{"compound": "[Zr(C3H4O3)(H2O)6]²⁺ in aqueous solution", "system": "square antiprismatic, singlet, ligand bound by 1 alcohol O and 1 carboxyl O; ligand, in any protonation state: L-lactate", "method": "ωB97M-V/SMD//B3LYP-D4 with no outer waters", "Wiberg bond order from Zr to the ligand's alcohol O": 0.93, "Wiberg bond order from Zr to the ligand's carboxyl O": 0.54, "lowest Wiberg bond order from Zr to water": 0.29, "highest Wiberg bond order from Zr to water": 0.38}